Simulation summary

When Ti3Pd5 (P4/mmm) (+2.4% uniaxial strain along [100]) is calculated with PBEsol, the average DOS within approximately ±0.2 eV of the Fermi level is 0.701 states/eV per atom, the elastic strain energy is 1.077 meV per atom and the stress along the uniaxial loading direction (positive for tension) is 0.638 GPa.